Calculations on 2H delafossite silver aluminate (shear strain of +2.25% between the [0001] and [11-20] directions) with SOGGA11 yield a strain energy of 0.187 meV atom⁻¹ and a stress in shear of 0.214 GPa.
With PET-OMat-S (machine-learned potential), we obtain for tetragonal Ta7Mo (I4/mmm, no. 139) ((001)-plane biaxial strain: +1%) a strain energy of 1.888 meV atom⁻¹ and an average in-plane stress (tensile positive) of 1.676 GPa.
Calculations on In3GaAs4 (I4/mmm) (-1.6% biaxial strain in the (001) plane) with PET-OMat-S (machine-learned potential) yield a strain energy of 4.837 meV atom⁻¹ and an average in-plane stress (tensile positive) of -2.236 GPa.
With BEEF-vdW, we obtain for TlSe-type InGaSe2 (I4/mcm, no. 140) (ε = +2.4% along [110], all other strain components zero) a strain energy of 1.541 meV atom⁻¹ and a uniaxial stress (tension positive) of 0.806 GPa.
With N12, we obtain for orthorhombic In3GaAs2Sb2 (Amm2, no. 38) ((010)-plane biaxial strain: -1%) a strain energy of 1.971 meV atom⁻¹ and an average in-plane stress (tensile positive) of -1.000 GPa.
Calculations on tetragonal strontium titanate (I4/mcm, no. 140) ((001)-plane biaxial strain: -1%) with MACE-MPA-0 (machine-learned potential) yield a strain energy of 2.351 meV atom⁻¹ and an average in-plane stress (tensile positive) of -3.101 GPa.
Calculations on C9H9NO2 (P-1) (-1.2% biaxial strain in the (001) plane) with r²SCAN+D3(BJ) yield a strain energy of 0.201 meV atom⁻¹ and an average in-plane stress (tensile positive) of -0.349 GPa.
With SevenNet-0 (machine-learned potential), we obtain for orthorhombic Fe6Pt5Ni (Immm, no. 71) ((100)-plane biaxial strain: +1%) a strain energy of 1.315 meV atom⁻¹ and an average in-plane stress (tensile positive) of 1.561 GPa.